DFT results

Formula	Symmetry	System	Functional	Surface energy [J/m2]
6-MnP4(010) slab	-	outermost layer half a plane of P, subsurface P	DFT-r2SCAN	1.71
CuBS2(102) slab	#122	outermost layer S, subsurface Cu2B2S2	DFT-r2SCAN	0.47